Crystal & Space group & Case & Theory & Result \\
\hline
Au2BiAsO8 & C2 & +3% uniaxial strain along [100] & DFT-PBE & E_strained − E_unstrained 1.646 meV atom⁻¹; axial stress under uniaxial loading (tensile positive) 1.032 GPa \\
LaMnPS & P4/nmm & at p = 8 GPa & PW91 & density of states within about 0.2 eV of the Fermi energy 0.440 states/eV per atom; DOS spin polarization near E_F -2.36 %; largest local spin magnetic moment μ_spin 1.689 μB \\